First-principles data

Crystal, Space group, Case, Functional, Remark, Result
CuAgScY, No. 99, "(1 1 0) surface, 11.9 Å thin film", HSE, doubtful: it includes the strain energy of another functional's geometry, surface energy 1.14 J/m²
Au₂Pt, No. 164, "neutral O interstitial, supercell of 27 atoms", rMS-RPBEl, -, density of states within about 0.4 eV of the Fermi level 0.444 states/eV per atom